Calculated properties

When an O atom (neighbours Zn at 1.94 Å (which has 4 O), Zn at 1.99 Å (4 O), In at 2.11 Å (5 O), In at 2.30 Å (5 O); 2.43 Å from the defect) at an O vacancy holding one H (charge +1; as H on metal; the missing O was bonded to 2 In and 2 Zn; nearest metals Zn at 2.0 Å, In at 2.2 Å, Zn at 2.3 Å, In at 2.4 Å and In at 2.8 Å) in amorphous In-Zn-O with In:Zn = 1:5 is calculated with r2SCAN (remark: not checked against measurements; a learned potential made the glass; without the cell's charged background, about 0.2 eV higher per unit of positive charge; with the core hole its sign may differ), the initial-state O 1s core-level shift (CLS) from the mean O binding energy in the defect-free film is 0.42 eV and the initial-state ΔBE(O 1s) vs. the same atom without the defect is 0.70 eV. When an O atom (bonded to 2 In and 2 Ga at 1.89 to 2.44 Å) in amorphous 3:1:1 indium-gallium-zinc oxide (quenched, defect-free, sample ID 8) is calculated with r2SCAN (remark: such values missed their lab check; a learned potential made the glass), the ¹⁷O quadrupole coupling constant (C_Q) is -3.23 MHz and the η (EFG) is 0.68. When Ga replacing C (Ga$_\text{C}$) in 3C-SiC (space group F$\bar{4}$3m) (q = +1, S = 2/2, without phonon–carrier scattering, n$_{def}$ = 1×10²⁰ cm⁻³) is calculated with r²SCAN + T-matrix and Boltzmann transport (remark: this method missed its lab check on dopants that give free carriers; the defect's scattering is probably a little low; leaves out scattering by the defect's spin or reorientation; may not be converged in the phonon mesh; rough, as its electronic state depends on the k-points), the reduction in lattice thermal conductivity at room temperature is 67 % and the increase in thermal resistivity at room temperature is 4.1 m K/kW. When Ga adatom on free-standing 1L 1H-MoTe$_2$ with one top-face Te atom exchanged for O (deposited from above, final relaxed position, 63 atoms in the periodic sheet) is calculated with HSE06+rVV10 on r²SCAN+rVV10 geometries, the highest occupied level relative to vacuum on the atom side is -4.70 eV and the LUMO level, with the atom-side vacuum level as zero is -3.81 eV. We ran r²SCAN on r²SCAN+rVV10 geometries on a C atom (in C10H28GeO2SbSi2; bonded to 2 H, O and C; one of 2 alike) of the adsorbed product of the step O-Ge(OEt)3* + Sb(SiMe3)3 → O-Ge(OEt)2(Sb(SiMe3)2)* + SiMe3(OEt) (earlier: Ge(OEt)4 binds at O-H and loses OEt as EtOH) on (101) face of alpha-cristobalite SiO$_2$ carrying 4.9 hydroxyls per square nanometre as single silanols (adsorption density 0.61 nm⁻²) (remark: the product may have lower forms; less sure, as electrons probably drifted into a level that the hole pulls down) and found that its final-state Bader charge of C, including the core-hole charge is -0.58 e and its Bader electrons gained by the adsorbate upon core-hole creation (overestimates the charge transfer) is 0.09. When an O atom (bonded to 3 Ga at 1.84 to 1.90 Å) in amorphous Ga-Zn-O with Ga:Zn = 5:1 (quenched, defect-free, sample ID 5) is calculated with HSE06 on r²SCAN geometries (remark: such values missed their lab check; a learned potential made the glass), the ¹⁷O quadrupole coupling constant (C_Q) is 5.96 MHz. We ran LC-ωPBE-D3(BJ)/SMD//B3LYP-D4 on Ge-H cleavage, Ge(SiH$_3$)$_3$-H cluster for SiGe, acid hydrolysis with H$_3$O⁺, aqueous (3 more waters included explicitly, 1 mol dm⁻³ etchant, proceeds directly with no adduct) (remark: this method missed its lab check; ωB97M-V's barriers for Ge and SiGe are far above those from measured etch rates) and found that its largest free energy barrier at 25 °C measured from the reactants or any preceding minimum is 156.5 kJ mol⁻¹ and its log10 of the pseudo-first-order Eyring rate constant per bond in s⁻¹ at 25 °C and 1 mol/L etchant is -14.6. When Zn-doped polar orthorhombic Hf$_{0.5}$Zr$_{0.5}$O$_2$ (Pca2₁) with Zn on 3.12% of cation sites and charge-compensating vacancies on 1.56% of O sites (ε$_{xx}$ = ε$_{yy}$ = -2% referred to the polar phase's (111) plane, this phase's own lowest-energy orientation, one SQS realization, Zr$_{16}$Hf$_{15}$ZnO$_{63}$) is calculated with LDA (remark: not checked against measurements), the shortest edge length of the pseudo-cubic unit cell is 4.968 Å, the b$_{pc}$ (a$_{pc}$ ≤ b$_{pc}$ ≤ c$_{pc}$) is 4.994 Å and the pseudocubic long-axis length is 5.149 Å. We ran transition-state theory with Eckart tunneling on ωB97M-V//ωB97X-D3(BJ) on the gas-phase protolysis Ti(CH3O)Br3 + CH3OH → Ti(CH3O)2Br2 + HBr (remark: this method missed its lab check on rates) and found that its decadic logarithm of the reaction rate constant in cm³ per molecule per second at 100 °C in the high-pressure limit is -16.8, its decadic logarithm of the reaction rate constant in cm³ per molecule per second at 200 °C in the high-pressure limit is -16.3, its decadic logarithm of the reaction rate constant in cm³ per molecule per second at 300 °C in the high-pressure limit is -15.9 and its decadic logarithm of the reaction rate constant in cm³ per molecule per second at 400 °C in the high-pressure limit is -15.6. We ran r2SCAN on a Zn atom (bonded to 4 O; 2.49 Å from the defect) at an O vacancy (charge +2; the missing O was bonded to 1 Ga and 3 Zn; nearest metals Zn at 2.1 Å, Ga at 2.3 Å, Zn at 2.5 Å, Zn at 2.7 Å and Zn at 2.9 Å) in amorphous Ga-Zn-O with Ga:Zn = 1:2 (remark: not checked against measurements; a learned potential made the glass; includes a lasting rearrangement of the glass; without the cell's charged background, about 0.2 eV higher per unit of positive charge; with the core hole its sign may differ) and found that its initial-state Zn 1s core-level shift (CLS) from the mean Zn binding energy in the defect-free film is 0.25 eV and its initial-state ΔBE(Zn 1s) vs. the same atom without the defect is 0.18 eV. When the gas-phase protolysis Ru(CH3)Cp(CO)2 + HCOOH → Ru(HCOO)(CH3)(CO)2 + CpH is calculated with ωB97M-V//ωB97X-D3(BJ) (ωB97X-V for some structures), the quantum tunnelling correction factor at 100 °C from the Eckart model for the highest transition state is 1.2, the quantum tunnelling correction factor at 200 °C from the Eckart model for the highest transition state is 1.1, the quantum tunnelling correction factor at 300 °C from the Eckart model for the highest transition state is 1.1 and the quantum tunnelling correction factor at 400 °C from the Eckart model for the highest transition state is 1. When an In atom (with a share of the trapped electrons; neighbours O at 2.07, 2.12 and 2.21 Å; nearest metal Ga at 2.58 Å; 1.93 Å from the defect) at an O vacancy holding one H (charge -1; as H on metal; the missing O was bonded to 2 In and 2 Ga; nearest metals In at 1.9 Å, Ga at 1.9 Å, Ga at 2.1 Å, In at 2.6 Å and Ga at 3.5 Å) in amorphous In-Ga-O with In:Ga = 2:1 is calculated with r2SCAN (remark: not checked against measurements; a learned potential made the glass; metals trap two of the electrons, and in HSE06 such forms are almost never as stable as charge +1; without the cell's charged background, about 0.2 eV higher per unit of positive charge; with the core hole its sign may differ), the initial-state In 1s core-level shift (CLS) from the mean In binding energy in the defect-free film is 0.13 eV and the initial-state ΔBE(In 1s) vs. the same atom without the defect is -0.38 eV. When ZnO (P63mc) with Ti on 6.25% of the Zn sites (2.6×10²¹ cm⁻³) (periodic array of neutral dopants, at the undoped r2SCAN lattice, site symmetry m, no spin-orbit coupling) is calculated with LAK on r²SCAN geometries (remark: not checked against measurements; another form is close in energy, and other methods may prefer it), the mean energy of the lowest Ti d resonance in the majority spin channel of the conduction band relative to the VBM is 2.64 eV, the bottom of the lowest Ti d level in the majority-spin channel of the conduction band, relative to the valence band maximum is 2.52 eV, the top of the lowest Ti d level in the majority-spin channel of the conduction band above the valence band maximum is 2.73 eV, the occupation of the lowest majority-spin Ti d state in the CB is 100 % and the localization on Ti of the lowest majority-spin Ti d level in the CB is 82 %. We ran r2SCAN on a Zn atom (bonded to 4 O at 1.96 to 2.05 Å) in amorphous Ga-Zn-O with Ga:Zn = 1:5 (quenched, defect-free, sample ID 5) (remark: such values missed their lab check; a learned potential made the glass) and found that its ⁶⁷Zn quadrupolar coupling constant C_Q is 19.1 MHz and its η (EFG) is 0.86. We ran r²SCAN+rVV10 on FE PbZr$_{0.5}$Ti$_{0.5}$O$_3$ (tetragonal, P4mm, (001) orientation) between the Ir-terminated faces of two IrAl(001) electrodes shorted together (17 cation planes thick, ending in PbO, ordered alloy, CsCl-type IrAl strained to fit the film, abrupt single-domain model, planes counted from the interface that the polarization points away from) (remark: not checked against measurements; the electrode is strained by up to 5.7%) and found that its electronic density of states D(E$_F$) in cation layer 1 is 0.13 per eV per cation, its electronic density of states D(E$_F$) in cation layer 2 is 0.026 per eV per cation, its electronic density of states D(E$_F$) in cation layer 3 is 0.0069 per eV per cation, its electronic density of states D(E$_F$) in cation layer 4 is 0.00077 per eV per cation, its electronic density of states D(E$_F$) in cation layer 5 is 0.00038 per eV per cation and its electronic density of states D(E$_F$) in cation layer 6 is 2.1e-05 per eV per cation. We ran a mean-field microkinetic model on r²SCAN+rVV10//rev-vdW-DF2 (worse than guessing on published processes) on thermal ALD of ScSi on Sc/Si-terminated ScSi(010) (axes c < a < b) from ScCp2Cl, then SiH3N(CH3)2 (doses: 10 Pa for 2 s then 100 Pa for 10 s, with 5 s purges) (remark: this model missed its lab check; the model has no silicide that is richer in Si; the model has no sink for the precursor's carbon, so any that stays limits growth; no growth of ScSi, with solid C favoured; that may be false, as this functional puts deposition too far uphill) and found that its net Sc loading per cycle at T = 200 °C is 0.00 atoms/nm². When an O atom (neighbours Ga at 1.82 Å (which has 4 O), Zn at 1.92 Å (4 O), Zn at 1.94 Å (5 O); 2.74 Å from the defect) at interstitial H (charge -1; as H on metal; nearest metals Ga at 1.6 Å, Ga at 2.7 Å, Zn at 2.8 Å, Zn at 3.0 Å and Ga at 3.0 Å) in amorphous Ga-Zn-O with Ga:Zn = 2:1 is calculated with r²SCAN ΔSCF (remark: not checked against measurements; a learned potential made the glass; usually not the lowest form at this charge; includes a lasting rearrangement of the glass; without the cell's charged background, about 0.2 eV higher per unit of positive charge), the ΔE$_B$(O 1s) with respect to the pristine-film O average is -0.88 eV. We ran optB88-vdW//rev-vdW-DF2 on the reaction Ir(cod)(Cp)* → Ir(Cp)* + cod* on Ir(100) (cod: 1,5-cyclooctadiene) (remark: the same calculation in rev-vdW-DF2 missed its lab check; only an estimate, as no saddle converged) and found that its E$_a$ from the adsorbed reactant is 2.96 eV and its transition-state energy referenced to the vapor-phase reactant is 1.24 eV. We ran DD-r²SCAN on Ge replacing Al (Ge$_\text{Al}$) in α-Al$_2$O$_3$ (space group R$\bar{3}$c) (total magnetic moment 0 μB for q = +1 and 1 μB for q = 0) (remark: one charge is never the lowest (negative U)) and found that its (0/+) CTL above the VBM is 7.22 eV and its (0/+) CTL below the CBM is 2.93 eV. We ran r2SCAN on CuPd (space group Pm-3m) (in tension along [111], other stresses relaxed) (remark: past the first instability in r2SCAN) and found that its d(Cu–Pd) of the most stretched bond at tensile strain ε = 25% is 3.226 Å. When a Si atom (bonded to 3 H and N, and to O of the surface) of intact adsorbed SiH3(NiPr2) on clean m-ZrO$_2$($\bar{1}$11) (adsorption density 0.75 nm⁻²) is calculated with PBEsol ΔSCF on r²SCAN+rVV10 geometries (remark: its lab check passed, but had no case like this), the Si 2p3/2 core-level binding energy (CLBE, from the surface's pre-adsorption vacuum level, aligned to one measured peak) is 105.79 eV. When the removal of one surface atom as GeH(g) on Si$_{0.5}$Ge$_{0.5}$(100)-p(2×2) buckled dimers + 1.6 H/nm² (adsorbed on the bare surface) (in-plane supercell area: 1.23 nm2) is calculated with r²SCAN+rVV10 (remark: not checked against measurements; an upper bound; one random arrangement of the alloy), the removal energy of the most easily removed site found, with surface species providing any ligands is 5.82 eV. We ran HSE06 on interstitial P in Ga7AlAs8 (space group F-43m) (an ordered alloy) (remark: a lower state may be missing; this method missed its lab check) and found that its highest stable charge q is 1 e and its lowest stable net charge is -1 e. We ran HSE06 on r²SCAN+rVV10 geometries on Ca-Sn co-doped wurtzite AlN with 4.17% Ca and 4.17% Sn on the cation sites (zero stress, one Al$_{44}$Ca$_2$Sn$_2$N$_{48}$ special quasirandom structure (SQS)) (remark: this method missed its lab check) and found that its theoretical band-gap energy (counting any defect levels) is 4.38 eV.